Calculated properties

crystal, functional, remark, result
gas-phase dissociative electron attachment e⁻ + BMe(OtBu) → BMe + OtBu⁻, PBE0-D3(BJ)//ωB97X-D3(BJ), not checked against measurements, thermochemical threshold energy at 0 K 3.23 eV
reaction 2 Zn(C2H5)2(g) + MoO2I2(g) → Mo(s) + 2 Zn(C2H5)I(g) + C2H4(g) + 2 CO(g) + 3 H2(g), rev-vdW-DF2, "this method missed its lab check, putting depositions too far uphill", electronic reaction energy 3.11 eV; reaction free energy with each gas at 1 bar (200 °C) -0.75 eV; reaction free energy with each gas at 1 bar (300 °C) -1.41 eV; reaction free energy with each gas at 1 bar (400 °C) -2.07 eV